HSE06@PBE gives BaAl2ZrO6 (space group R32) a calculated smallest direct gap of 5.021 eV.